Formula  Space group  Case  measured  Theory  Result
Na2Au3Sb2  R-3m  -  -  DFT (r2SCAN)  ρ<sub>calc</sub> 7.34 g/cc; E<sub>coh</sub> 2.74 eV atom⁻¹; electronic density of states at the Fermi level N(E<sub>F</sub>) 0.67 per eV per atom
dirhodium trioxide(III)  -  -  density 8.19 g/cm³ (III, orthorhombic, X-ray density, metastable at room temperature, X-ray diffraction)  DFT (r2SCAN)  ρ<sub>calc</sub> 8.13 g/cc; decomposition energy ΔE<sub>d</sub> (compound minus competing phases) -33 meV per atom; E<sub>coh</sub> 4.77 eV atom⁻¹
Cr<sub>2</sub>TiO<sub>5</sub>  No. 2  -  -  r2SCAN+U  ρ<sub>calc</sub> 4.71 g/cc; decomposition energy ΔE<sub>d</sub> (compound minus competing phases) 9 meV per atom
hafnium molybdate  No. 164  -  -  r2SCAN+rVV10  ρ<sub>calc</sub> 4.91 g/cc; decomposition energy ΔE<sub>d</sub> (compound minus competing phases) 27 meV per atom; E<sub>coh</sub> 6.32 eV atom⁻¹
Li<sub>6</sub>AlSi  No. 166  -  -  DFT-PBE  ρ<sub>calc</sub> 1.29 g/cc; decomposition energy ΔE<sub>d</sub> (compound minus competing phases) 17 meV per atom; E<sub>coh</sub> 2.40 eV atom⁻¹; electronic density of states at the Fermi level N(E<sub>F</sub>) 0.28 per eV per atom
MgFeCr<sub>4</sub>O<sub>8</sub>  No. 216  -  -  r2SCAN+U  ρ<sub>calc</sub> 4.71 g/cc; decomposition energy ΔE<sub>d</sub> (compound minus competing phases) 2 meV per atom
La<sub>3</sub>O<sub>4</sub>I  No. 123  -  -  r2SCAN+rVV10  ρ<sub>calc</sub> 6.11 g/cc; decomposition energy ΔE<sub>d</sub> (compound minus competing phases) 7 meV per atom; E<sub>coh</sub> 6.69 eV atom⁻¹
U<sub>5</sub>Si<sub>2</sub>PO  No. 63  -  -  DFT (r2SCAN)  ρ<sub>calc</sub> 12.06 g/cc; E<sub>coh</sub> 5.78 eV atom⁻¹; electronic density of states at the Fermi level N(E<sub>F</sub>) 0.75 per eV per atom
K<sub>2</sub>FeTcO<sub>6</sub>  No. 225  -  -  r2SCAN+U  ρ<sub>calc</sub> 4.55 g/cc; decomposition energy ΔE<sub>d</sub> (compound minus competing phases) 144 meV per atom
K<sub>2</sub>BiCl<sub>6</sub>  No. 14  -  -  DFT (r2SCAN)  ρ<sub>calc</sub> 3.00 g/cc; decomposition energy ΔE<sub>d</sub> (compound minus competing phases) 51 meV per atom; E<sub>coh</sub> 2.84 eV atom⁻¹; electronic density of states at the Fermi level N(E<sub>F</sub>) 0.13 per eV per atom
Pt<sub>4</sub>Sn  No. 65  -  -  DFT-PBE  ρ<sub>calc</sub> 18.08 g/cc; decomposition energy ΔE<sub>d</sub> (compound minus competing phases) 26 meV per atom; E<sub>coh</sub> 5.33 eV atom⁻¹; electronic density of states at the Fermi level N(E<sub>F</sub>) 0.97 per eV per atom
BaFeGe<sub>2</sub>O<sub>6</sub>  No. 139  -  -  DFT (r2SCAN)  ρ<sub>calc</sub> 4.69 g/cc; decomposition energy ΔE<sub>d</sub> (compound minus competing phases) 83 meV per atom; E<sub>coh</sub> 5.17 eV atom⁻¹
thorium triselenide  No. 11  -  density 6.77 g/cm³ (ZrSe3 type, X-ray density from lattice parameters, X-ray diffraction)  r2SCAN+rVV10  ρ<sub>calc</sub> 6.70 g/cc; decomposition energy ΔE<sub>d</sub> (compound minus competing phases) 6 meV per atom; E<sub>coh</sub> 5.18 eV atom⁻¹
lithium vanadyl silicate  No. 129  -  -  DFT-PBE  ρ<sub>calc</sub> 3.11 g/cc; E<sub>coh</sub> 5.68 eV atom⁻¹
SrLaAsTe  No. 123  -  -  DFT-PBE  ρ<sub>calc</sub> 5.35 g/cc; decomposition energy ΔE<sub>d</sub> (compound minus competing phases) 118 meV per atom; E<sub>coh</sub> 4.35 eV atom⁻¹
NaLi2B2O4F  C2/c  -  -  DFT (r2SCAN)  ρ<sub>calc</sub> 2.45 g/cc; E<sub>coh</sub> 5.48 eV atom⁻¹
NiMnO(PO4)  C2/c  -  -  r2SCAN+U  ρ<sub>calc</sub> 4.31 g/cc
Li<sub>4</sub>Pd<sub>3</sub>O<sub>8</sub>  No. 212  spin polarisation off  -  DFT (r2SCAN)  ρ<sub>calc</sub> 5.36 g/cc; E<sub>coh</sub> 3.95 eV atom⁻¹
MgAu<sub>2</sub>Al  No. 225  -  -  DFT-PBE  ρ<sub>calc</sub> 10.77 g/cc; decomposition energy ΔE<sub>d</sub> (compound minus competing phases) 30 meV per atom; E<sub>coh</sub> 3.24 eV atom⁻¹; electronic density of states at the Fermi level N(E<sub>F</sub>) 0.27 per eV per atom
PdWO<sub>4</sub>  No. 15  -  -  DFT (r2SCAN)  ρ<sub>calc</sub> 7.30 g/cc; decomposition energy ΔE<sub>d</sub> (compound minus competing phases) 73 meV per atom; E<sub>coh</sub> 5.57 eV atom⁻¹
PdHg2Pb2  P4/mnc  -  -  DFT (r2SCAN)  ρ<sub>calc</sub> 12.15 g/cc; decomposition energy ΔE<sub>d</sub> (compound minus competing phases) 98 meV per atom; E<sub>coh</sub> 2.18 eV atom⁻¹; electronic density of states at the Fermi level N(E<sub>F</sub>) 0.36 per eV per atom
CsRbPa<sub>2</sub>S<sub>6</sub>  No. 11  -  -  r2SCAN+rVV10  ρ<sub>calc</sub> 4.85 g/cc; decomposition energy ΔE<sub>d</sub> (compound minus competing phases) 47 meV per atom; E<sub>coh</sub> 5.16 eV atom⁻¹
β-BaCu<sub>4</sub>S<sub>3</sub>  -  -  -  DFT (r2SCAN)  ρ<sub>calc</sub> 5.64 g/cc; decomposition energy ΔE<sub>d</sub> (compound minus competing phases) 9 meV per atom; E<sub>coh</sub> 4.10 eV atom⁻¹
LiBe<sub>2</sub>(BO<sub>3</sub>)F<sub>2</sub>  No. 1  -  -  DFT-PBE  ρ<sub>calc</sub> 1.76 g/cc; decomposition energy ΔE<sub>d</sub> (compound minus competing phases) 63 meV per atom; E<sub>coh</sub> 5.77 eV atom⁻¹
SiNBr  No. 45  -  -  DFT (r2SCAN)  ρ<sub>calc</sub> 3.47 g/cc; decomposition energy ΔE<sub>d</sub> (compound minus competing phases) 8 meV per atom; E<sub>coh</sub> 4.72 eV atom⁻¹
CsMgSb  No. 129  -  -  DFT-PBE  ρ<sub>calc</sub> 4.11 g/cc; decomposition energy ΔE<sub>d</sub> (compound minus competing phases) -213 meV per atom; E<sub>coh</sub> 2.23 eV atom⁻¹
TiCoSi  No. 62  -  -  DFT (r2SCAN)  ρ<sub>calc</sub> 5.80 g/cc; decomposition energy ΔE<sub>d</sub> (compound minus competing phases) -40 meV per atom; E<sub>coh</sub> 5.46 eV atom⁻¹; electronic density of states at the Fermi level N(E<sub>F</sub>) 0.45 per eV per atom
Th4Ni3Rh  P21/m  -  -  DFT-PBEsol  ρ<sub>calc</sub> 11.92 g/cc; electronic density of states at the Fermi level N(E<sub>F</sub>) 0.92 per eV per atom
In<sub>2</sub>SiBr<sub>6</sub>  No. 225  -  -  optB86b-vdW  ρ<sub>calc</sub> 4.78 g/cc; decomposition energy ΔE<sub>d</sub> (compound minus competing phases) 70 meV per atom
YbNi<sub>2</sub>Sn  No. 225  -  -  DFT (r2SCAN)  ρ<sub>calc</sub> 10.42 g/cc; decomposition energy ΔE<sub>d</sub> (compound minus competing phases) 121 meV per atom; E<sub>coh</sub> 3.98 eV atom⁻¹; electronic density of states at the Fermi level N(E<sub>F</sub>) 1.80 per eV per atom
CaRuRhP<sub>2</sub>  No. 129  -  -  DFT (r2SCAN)  ρ<sub>calc</sub> 6.40 g/cc; E<sub>coh</sub> 5.15 eV atom⁻¹; electronic density of states at the Fermi level N(E<sub>F</sub>) 0.451 per eV per atom
LaTa<sub>2</sub>  No. 227  -  -  DFT-PBE  ρ<sub>calc</sub> 11.94 g/cc; decomposition energy ΔE<sub>d</sub> (compound minus competing phases) 347 meV per atom; E<sub>coh</sub> 6.49 eV atom⁻¹; electronic density of states at the Fermi level N(E<sub>F</sub>) 1.21 per eV per atom